DFT-LDA predicts that the (11-20) facet of rhombohedral Na<sub>4</sub>AgI<sub>5</sub> (No. 166) (8.9 Å thick layer) (remark: doubtful: it includes the strain energy of another functional's geometry) has a surface energy γ of 0.3 J/m².

TM gives the (001) facet of tetragonal Y<sub>4</sub>Ge<sub>2</sub>N (No. 139) (7.5 Å thick layer) (remark: doubtful: it includes the strain energy of another functional's geometry) a surface energy γ of 1.0 J/m².